First-principles data

Task: estimate the r²SCAN result for Ti3Pd2Sn3 (P-62m).
Answer: Fermi-level density of states 0.51 per eV per atom

Task: estimate the r2SCAN+rVV10 result for rhombohedral Rb$_2$Pd$_2$Hg (R$\bar{3}$m, rhombohedral).
Answer: optical reflectivity R at 450 nm 33 %, optical reflectivity R at 550 nm 38 %, optical reflectivity R at 633 nm 39 % and optical reflectivity R at 650 nm 40 %

Q: What does r²SCAN give for monoclinic Sr$_2$Mg$_3$Zn$_2$ (C2/m, monoclinic)?
A: The partial DOS of Sr 4d states at E$_F$ per eV and Sr atom is 1.00 and the partial DOS of Zn 3d states at E$_F$ per eV and Zn atom is 0.006.

Task: estimate the r2SCAN+rVV10 shifted to the HSE06 gap result for triclinic C$_{16}$H$_{38}$N$_4$O$_4$ (P$\bar{1}$, triclinic).
Answer: refractive index (589 nm, 48° from c) 1.56, index of refraction at 33° to the a-axis for a wavelength of 589 nm 1.62 and refractive index (589 nm, 47° from c) 1.63